{"compound": "clean Ru(0001)", "system": "reaction C6H13S* + H2O → HexSH + OH* at a full inhibitor layer of hexanethiol (bound by HexSH → C6H13S* + ½ H2; 5.7 per nm²), supercell area 1.57 nm², p_gas = 10 Pa", "method": "transition-state theory on rev-vdW-DF2//r2SCAN+rVV10", "remark": "r2SCAN+rVV10 missed its lab check on layers' densities and losses; a higher saddle may lie on the way; the loss may only thin the layer", "lg(r_net / s⁻¹) per site, competing pathways excluded, T = 150 °C": -21.3, "lg(r_net / s⁻¹) per site, competing pathways excluded, T = 250 °C": -15.8, "lg(r_net / s⁻¹) per site, competing pathways excluded, T = 350 °C": -12.1, "lg(r_net / s⁻¹) per site, competing pathways excluded, T = 450 °C": -9.4}
{"compound": "H-transfer step from adsorbed C2H2 to the Ni(111) surface, C2H2* → CHC* + H*", "method": "optB88-vdW//rev-vdW-DF2", "remark": "the same calculation in rev-vdW-DF2 missed its lab check", "reaction barrier measured from the adsorbed reactant [eV]": 1.17, "apparent activation energy relative to the gas-phase reactant [eV]": -1.48}